First-principles data

Formula; System; Theory; Remark; Result
Al at the Σ5 CSL twist boundary on the (001) plane of fcc Cu; substituting for Cu, 3.13 solute atoms per nm²; LAK + Landauer transport; "the same calculation in r2SCAN missed its lab check on pure metals' clean boundaries; may not be converged"; "solute-induced increase in specific grain boundary resistance 0.045 fΩ m²; specific resistance 0.202 fΩ m²; mean electron reflectivity 18.2 %; Landauer G/A 0.9029 ×10¹⁵ S/m²"
O at the asymmetric 35.4° grain boundary (1 -4 1)/(-11 -4 5) (Σ27) in bcc Mo; lowest arrangement found, 3.17 solute atoms per nm²; r2SCAN + Landauer transport; "this method missed its lab check on pure metals' clean boundaries; the solute changed the boundary's structure"; "solute-induced increase in specific grain boundary resistance 0.126 fΩ m²; specific resistance 1.07 fΩ m²; R̄ (incident from (1 -4 1) grain) 57.0 %; R̄ (incident from (-11 -4 5) grain) 56.3 %; Landauer G/A 0.5289 ×10¹⁵ S/m²"
Zn at the (10-11)[1-210] symmetric tilt grain boundary in hcp Ru; substituting for Ru, 7.6 solute atoms per nm²; PBEsol + Landauer transport; "the same calculation in r2SCAN missed its lab check on pure metals' clean boundaries; may not be converged"; "solute-induced increase in specific grain boundary resistance 0.197 fΩ m²; specific resistance 0.480 fΩ m²; mean electron reflectivity 43.7 %; Landauer G/A 0.9097 ×10¹⁵ S/m²"
oxygen at a Σ3 (112)[1-10] symmetrical tilt grain boundary in face-centered cubic rhodium; interstitial, 5.65 solute atoms per nm²; LAK + Landauer transport; "the same calculation in r2SCAN missed its lab check on pure metals' clean boundaries; the solute changed the boundary's structure; the functionals differ widely on the added resistance; may not be converged"; "solute-induced increase in specific grain boundary resistance 0.099 fΩ m²; specific resistance 0.447 fΩ m²; mean electron reflectivity 51.0 %; Landauer G/A 1.142 ×10¹⁵ S/m²"